Simulation summary

[r²SCAN] a-InGaZnO4, In atom (neighbours O at 2.06, 2.11, 2.12, 2.22 and 2.51 Å; nearest metal Ga at 2.94 Å; 5.33 Å from the defect) at an O vacancy (charge +1; the missing O was bonded to 1 In, 1 Ga and 2 Zn; nearest metals Ga at 1.9 Å, Zn at 2.0 Å, In at 2.5 Å, Zn at 2.6 Å and Zn at 3.3 Å) (remark: not checked against measurements; a learned potential made the glass; it may ionize in a larger cell; this method's Ga and In couplings were 30 to 70% too small in two measured radicals; the isotropic part lacks core polarization; this form is never the stable one in HSE06): Fermi contact term for ¹¹⁵In = 161 MHz, principal value of A(¹¹⁵In) with the smallest magnitude = 160 MHz, A_mid(¹¹⁵In) (hyperfine principal value of intermediate magnitude) = 160 MHz, A_max(¹¹⁵In) (hyperfine principal value of largest magnitude) = 164 MHz
[transition-state theory on HSE06-D3(BJ)//r²SCAN+rVV10 with a ωB97M-V cluster correction] OH-terminated SiO2(101) (α-cristobalite, single silanols, 4.9 OH nm⁻²), etch step (*O)3Si(CH3) + HF(g) → (*O)2SiF(CH3) + *OH (HF breaking the Si-O back bond), simulation cell of 1.63 nm² (remark: r2SCAN+rVV10 missed its lab check on barriers): base-10 logarithm of the reaction rate in s⁻¹ per unoccupied site, starting from the gaseous reactant at 1 Torr and 25 °C = -15.4, base-10 logarithm of the reaction rate in s⁻¹ per unoccupied site, starting from the gaseous reactant at 1 Torr and 250 °C = -7.8, base-10 logarithm of the reaction rate in s⁻¹ per unoccupied site, starting from the gaseous reactant at 1 Torr and 600 °C = -3.7, log₁₀[k(25 °C)/s⁻¹] for reaction from the adsorbed complex = -14.4, log₁₀[k(250 °C)/s⁻¹] for reaction from the adsorbed complex = -3.0, log₁₀[k(600 °C)/s⁻¹] for reaction from the adsorbed complex = 3.1
[harmonic transition-state theory on r²SCAN+rVV10//rev-vdW-DF2] reaction Mo((CH3)3CN)2(N(CH3)2)2* → Mo((CH3)3CN)2(N(CH3)2)* + N(CH3)2* on Mo(110) precovered with 9.1 O per nm², in-plane cell area 1.75 nm² (remark: the same calculation in rev-vdW-DF2 missed its lab check on clean surfaces' barriers; the saddle has no imaginary mode on a rigid slab; may be too fast, as any rise to the separated fragments isn't counted): log10 of the reactive sticking coefficient at 300 °C, neglecting site blocking by the layer = 0.0
[r²SCAN+rVV10] Si(100)-(2×1) passivated with one H per dimer atom (two per dimer) at an adsorbed HCl coverage of 0.8 per nm², surface area of 1.18 nm² per cell (remark: a rebuilt layer, which a real surface needn't reach; this method missed its lab check on level shifts): change in the vacuum level from the unmodified surface, with potentials aligned deep in the slab = 0.21 eV
[RPBE-D3//r²SCAN+rVV10] BH3(ads) on surface-fluorinated monoclinic-phase HfO2(-111) with 18.3 F per 100 Å², coverage 0.76 × 10¹⁴ cm⁻², molecular state (remark: not checked against measurements; counts from the monomer, though the vapour can be largely dimers; the surface is metastable, as it has a lower form): adsorbate binding energy Eb (more negative = stronger binding) = -0.48 eV
[optB88-vdW//rev-vdW-DF2] an adlayer of Cp on Ru(10-15), 1.35 nm² cell (remark: not checked against measurements): average formation energy per adsorbate at a coverage of 0.7 nm⁻², relative to gas-phase CH4 and H2 = 3.41 eV, average formation energy per adsorbate at a coverage of 1.5 nm⁻², relative to gas-phase CH4 and H2 = 3.51 eV, average formation energy per adsorbate at a coverage of 2.2 nm⁻², relative to gas-phase CH4 and H2 = 3.55 eV, average formation energy per adsorbate at a coverage of 3.0 nm⁻², relative to gas-phase CH4 and H2 = 3.63 eV, average formation energy per adsorbate at a coverage of 4.4 nm⁻², relative to gas-phase CH4 and H2 = 4.60 eV